DFT results

According to B2GP-PLYP-D3(BJ)//ωB97X-D3(BJ), the gas-phase ion-pair formation e⁻ + Cu(acac)(PH3) → Cu(PH3)⁺ + acac⁻ + e⁻ (acac: acetylacetonato) (remark: not checked against measurements) has a thermodynamic threshold energy at 0 K of 7.51 eV.
According to PBE0-D3(BJ), the gas-phase reaction [Al(SiMe3)3]2 → 2 Al(SiMe3)3 (remark: not checked against measurements) has a heat of dissociation at 298 K of 150.4 kJ mol⁻¹ and an entropy change of the reaction at 298 K and 1 bar of 310 J/(mol K).
According to r²SCAN, N_O in a-InGaZnO4 (cooling rate 270 K/ps) (threefold O site in the pristine host with Ga at 1.82 Å and In at 2.13 and 2.18 Å, E_F = E_C, ½N2 and ½O2 as references) (remark: a learned potential made the glass; not checked against measurements, and a related check on crystals missed; one site in one model) has an energy required to form the defect in charge state +1 of 5.32 eV and an energy required to form the defect in charge state -1 of 4.26 eV.
At the HSE06 on r2SCAN geometries level, an O atom (bonded to 2 In and 1 Zn; to 2 In and 2 Zn without the defect; 2.98 Å from the defect) at an O vacancy (charge 0; the missing O was bonded to 1 In and 3 Zn; nearest metals Zn at 1.5 Å, Zn at 1.7 Å, Zn at 1.8 Å, In at 2.3 Å and Zn at 3.3 Å) in non-crystalline In–Ga–Zn oxide with [In]:[Ga]:[Zn] = 1:1:4 (remark: such values missed their lab check; a learned potential made the glass) shows a ¹⁷O C_Q of -3.14 MHz.
According to r²SCAN, a Zn atom (bonded to 4 O; 3.17 Å from the defect) at an O vacancy holding one H (charge +1; as H on metal; the missing O was bonded to 3 Ga; nearest metals Ga at 1.7 Å, Ga at 1.8 Å, Ga at 2.2 Å, Ga at 3.5 Å and Ga at 3.5 Å) in amorphous oxide of Ga and Zn in the atomic ratio 5:1 (remark: not checked against measurements; a learned potential made the glass; without the cell's charged background, about 0.2 eV higher per unit of positive charge; with the core hole its sign may differ) has a Zn 1s binding energy shift without final-state effects, relative to the Zn average in the defect-free film of 0.32 eV and an initial-state Zn 1s core-level binding energy shift relative to the same atom in the defect-free structure of 0.47 eV.
At the HSE06 level, Hf on Al's site in α-Al2O3 (space group R-3c) (net spin 1 μB at charge 0 and 0 μB at charge -1) (remark: from an extrapolated curve; such values missed their lab check) shows a reorganisation energy λ for q = -1, starting at the q = 0 equilibrium geometry of 2.05 eV.
According to r²SCAN, a zinc-on-aluminum substitution in copper dialuminide (space group I4/mcm) has a Bader charge on Zn of -0.07 e, a magnetic moment on the Zn atom of 0.0 μ_B, a trace of the relaxation volume tensor of -0.8 Å3, a closest Zn-Cu contact of 2.57 Å and a closest Zn-Al contact of 2.70 Å.
At the r2SCAN+rVV10 level, the etch step (*Si)2(*SiI)SiI → the surface without it + SiI2(g) (SiI2 leaving, with its neighbour's I; once the site has reacted with 1 I2) on clean Si(100)-p(2×2) with buckled dimers (lateral cell area of 1.18 nm²) (remark: not checked against measurements; for the first to leave a perfect terrace; it's only for a move to another site) shows a surface reaction energy before product desorption of 2.78 eV.
According to PBEsol, strontium-doped Hf0.5Zr0.5O2 in the polar Pca2_1 phase, Sr on 3.12% of cation sites with compensating V_O on 1.56% of O sites (single-domain (111) epitaxial film at 0% in-plane biaxial strain, single Zr16Hf15SrO63 SQS, 1 ∥ long axis, 3 ∥ polarization defined relative to the fluorite phase) (remark: not checked against measurements) has a C44 of 83 GPa, a C55 of 80 GPa and a C66 of 113 GPa.
According to DD-RSH-CAM, tantalum at an interstitial site in In4AsP3 (space group P-43m) (ordered alloy) (remark: a lower state may be missing; this method missed its lab check) has a lowest stable charge state q of 0.00 e.
At the binary-encounter-Bethe (BEB) theory on Hartree-Fock orbitals with an ωB97M-V threshold level, gaseous RhF(CO)3 (name: tricarbonylfluororhodium) (remark: not checked against measurements; Hartree-Fock's electronic state may differ from DFT's) shows a total EI cross section (10 eV) of 0.0762 Å², a total EI cross section (12 eV) of 0.309 Å², a total EI cross section (15 eV) of 1.03 Å², a total EI cross section (20 eV) of 2.80 Å², a total EI cross section (30 eV) of 6.86 Å² and a total EI cross section (50 eV) of 11.0 Å².
At the r²SCAN level, interstitial oxygen in amorphous indium gallium zinc oxide (In:Ga:Zn = 1:3:2) (charge -1, with O bonded to Ga at 1.88 Å, Zn at 2.05 Å, Ga at 2.07 Å, Zn at 2.27 Å) (remark: a learned potential made the glass) shows a Bader charge q_Bader of that O of -1.16 e.
According to rev-vdW-DF2, surface-bound CH3CH2C on silicon-terminated TaSi2(10-12) has a nearest surface Si distance from adsorbate C of 1.85 Å, a nearest surface Ta distance from adsorbate C of 2.27 Å, a length of the C–C bond in the adsorbed state of 1.53 Å and a r_max(C–H), adsorbate-internal bonds of 1.11 Å.
According to r2SCAN+rVV10, a free-standing (001) film of 6 cation layers cut from polar orthorhombic (Pca21) ZrO2 (polar axis c, at -1.5% biaxial strain, with 1 × (OH⁻ added on the positive face and H⁺ added on the negative face) per 26 Å² cell) (remark: not checked against measurements) has a cation layer 1 effective coordination number (layers numbered from the +P face) of 5.5, a cation layer 2 effective coordination number (layers numbered from the +P face) of 6.8, a cation layer 3 effective coordination number (layers numbered from the +P face) of 6.8, a cation layer 4 effective coordination number (layers numbered from the +P face) of 6.8, a cation layer 5 effective coordination number (layers numbered from the +P face) of 6.7 and a cation layer 6 effective coordination number (layers numbered from the +P face) of 5.8.
According to RPBE//rev-vdW-DF2, the H-transfer step from adsorbed CH3C to the Mo(111) surface, CH3C* → CH2C* + H* has an intrinsic activation energy of the surface step, from the adsorbed reactant of 0.38 eV.
At the r2SCAN+rVV10 level, a free-standing (101) film of 8 cation layers cut from polar orthorhombic (Pca21) Hf0.5Zr0.5O2 (polar axis c, Hf and Zr in alternate planes, 1×2 cell, with 3 × (OH⁻ added on the positive face and H⁺ added on the negative face) per 74 Å² cell) (remark: not checked against measurements) shows a normalised mid-film polar displacement δ/δ_bulk along the bulk displacement direction of 136 %, a magnitude of the in-plane cation–anion polar displacement at the film center of 0.257 Å and a polar cation shift u_⊥ w.r.t. anions (film center, toward the + face) of 0.300 Å.
According to r²SCAN, yttrium-doped tetragonal ZrO2 (space group P42/nmc) with Y on 6.25% of its cation sites and compensating vacancies on 1.56% of its O sites (coherent with the (001) plane of the polar phase at +2% biaxial strain, in its own most stable orientation, one SQS supercell (Zr30Y2O63)) (remark: not checked against measurements; the tetragonal cell is distorted, and is tetragonal only on average) has a mean optical dielectric constant of 4.80.
At the ωB97M-V//ωB97X-D3(BJ) level, gaseous GeH2(NMe2) (name: (dimethylamido)dihydridogermanium) (remark: not checked against measurements) shows a vertical ionization energy of 7.28 eV, an adiabatic IP of 6.45 eV, an electron affinity (vertical) of 0.76 eV, an adiabatic electron affinity of 1.55 eV and a negative-ion vertical detachment energy of 2.38 eV.
According to harmonic transition-state theory on r2SCAN+rVV10//rev-vdW-DF2, the surface reaction SiBr* + H* → HBr* + Si* on the Si-terminated tetragonal MoSi2(112) surface (remark: the same calculation in rev-vdW-DF2 missed its lab check on barriers; the surface itself rearranges) has a log10 of the forward reaction rate per site in s⁻¹ at unit coverages and 200 °C of -2.9, a log10 of the forward reaction rate per site in s⁻¹ at unit coverages and 300 °C of -0.1 and a log10 of the forward reaction rate per site in s⁻¹ at unit coverages and 400 °C of 1.9.
At the PBEsol on rescaled r2SCAN geometries level, a free-standing 1.21 nm thick (100) film of NbAs (space group I41md) (7 atomic layers) (remark: functionals differ widely on its moments) shows a highest atom-resolved magnetic moment of 0.00 μ_B.
At the HSE06 on r2SCAN geometries level, an interstitial Na atom in low-density a-SiO2 (Fermi level in the centre of the gap) (remark: not checked against measurements; the glass is a bond-switching model) shows a stable charge state q of 1 e.
At the B2GP-PLYP-D3(BJ)//ωB97X-D3(BJ) level, F atom loss from gaseous SiF2(NH2)2 to form SiF(NH2)2 (remark: not checked against measurements) shows a BDE(0 K) of 7.01 eV.
According to HSE06, V_O near the a-HfO2/a-In2O3 interface (depth 1.6 Å from interface 2 into amorphous In2O3, site bonded to 4 In, E_F at VBM(a-In2O3), relative to gas-phase O2 molecules) (remark: one site in one model; not checked against measurements) has a formation energy of the 0 charge state of 3.78 eV.
At the transition-state theory on r2SCAN+rVV10 level, the reaction Ru(tmm)(CO)3 → Ru(tmm)(CO)2* + CO (Ru(tmm)(CO)3 = tricarbonyl(trimethylenemethane)ruthenium) at a full inhibitor layer of acetylacetone (enol) (bound by Hacac + OH* → C5H7O2* + H2O; 2.8 per nm²), less one molecule per cell, on wurtzite CoO(0001) with 5.7 bridging OH per nm² (a model of cobalt's native oxide) (1.40 nm² cell, gas at 10 Pa) (remark: not checked against measurements; from a constrained structure, not a true saddle; with estimated vibrations) shows a log10 of the site-normalized net reaction rate in s⁻¹ at 150 °C, with competing channels neglected of -13.9, a log10 of the site-normalized net reaction rate in s⁻¹ at 250 °C, with competing channels neglected of -11.3 and a log10 of the site-normalized net reaction rate in s⁻¹ at 350 °C, with competing channels neglected of -9.6.